DFT results

formula & space group & case & functional & remark & defect formation enthalpy ΔH$_f$ [eV] \\
\hline
Ga4TeSe3 & P3m1 & neutral H interstitial, 32-atom cell, from the pure elements & PBE+D3(BJ) & doubtful & 1.24 \\